Computed values

Calculations on a Ge_Si⁰ center (site 2 of 4) in GeSi4C4Sn (P3m1) (30-atom simulation cell, with respect to the elemental phases) with DFT-PBE yield a formation enthalpy of 0.91 eV. With rev-vdW-DF2, we obtain for a V_Nb⁰ center in niobium disilicide (P3212) (27-atom host supercell, Nb-rich regime) (remark: doubtful: it includes the strain energy of another functional's geometry) a formation enthalpy of 3.77 eV.